Calculated properties

HSE06+D3(BJ) run on HfNbSnS6 (P312), sheet, 1 layer finished: DOS within ~0.2 eV of EF = 0.145 states/eV per atom